Within hybrid DFT (HSE06), MnIrCoAl (P4/nmm, tetragonal) (+1.6% uniaxial strain along [001]) is found to have a DOS near EF (about ±0.2 eV) of 0.413 states/eV per atom, a spin polarisation near the Fermi level of -25.81 % and a maximum atom-resolved spin moment of 3.808 μ_B. Within DFT (r2SCAN), Pb4S3Te (Cmmm, orthorhombic) is found to have a volume of 29 Å^3/atom. Within PET-MAD-S 1.6 (machine-learned potential), Ba5AuZn4 (P4/mmm) (remark: without LO-TO splitting) is found to have a highest Γ-point phonon frequency of 111 1/cm. MnSnSb2O8 (Cmmm, orthorhombic) was studied in DFT (PBEsol) (remark: not the ground state), where its magnetization M equals 0.4 Bohr magnetons per atom. Within ωB97X, Hg4Zn4Se7Te (P3m1, trigonal) is found to have a calculated Eg (direct) of 3.700 eV. Within AM05, NbOF2 (P4/mmm, tetragonal) is found to have a volume of 16 Å^3/atom. ScPd2 (Fd-3m, cubic) was studied in DFT (r2SCAN) (remark: doubtful: two programs disagree under PBEsol), where its DOS near EF (about ±0.2 eV) equals 0.676 states/eV per atom. Within AM05, Na4Si3Ge (Pmm2) is found to have a DOS near EF (about ±0.2 eV) of 0.268 states/eV per atom. SnGeSi10 (P3m1, trigonal) was studied in GFN1-xTB (tight binding), where its volume equals 23 Å^3/atom. Within rVV10, C7H3F2As (P21/m, monoclinic) is found to have a lowest ω_opt(Γ) (< 0 if imaginary) of 26.95 1/cm. K4Pt2Te3Se (Cm) (+1.6% biaxial strain in the (100) plane, other dimensions held) was studied in AM05, where its hole conductivity effective mass (directional harmonic mean) equals 1.491 m_e. Within DFT (r2SCAN), BaSbAs (P21/m, monoclinic) (-0.5% uniaxial strain along [001]) is found to have a volume of 33 Å^3/atom.